compound; symmetry; theory; result; experiment
V₂MoN₃; P6₃/mmc; PBE; atomic volume 9.1 Å³/atom; -
BiCl₃; P2₁/c; r2SCAN; "ρ 4.68 g cm⁻³; energy relative to competing phases -282 meV atom⁻¹; cohesive energy per atom 2.69 eV per atom"; "BiCl3 (Pna21): cohesive energy 951.2 kJ/mol (298.15 K, enthalpy of atomisation at 298 K); BiCl3 (phase not stated): density 4.75 g/cm³ (298 K)"
Y₃Sb; P6₃/mmc; PBE; atomic volume 28.1 Å³/atom; -
AgMnCl3; Cmc21; r2SCAN+rVV10; atomic volume 22.9 Å³/atom; -
FeVCl₂F₄; P4₂nm; r2SCAN+U; "ρ 3.50 g cm⁻³; energy relative to competing phases 60 meV atom⁻¹"; -
CaAuAs; I4₁md; r2SCAN; bulk modulus B0 69 GPa; -
IrSeBr; C2/m; r2SCAN+D4; exfoliation energy per unit area 16.7 meV/Å^2; -
Ba₂Mg₃CdSb₄; C222; mBJ; calculated offset of the smallest direct gap above Eg from the modified Becke–Johnson (mBJ) potential 0.31 eV; -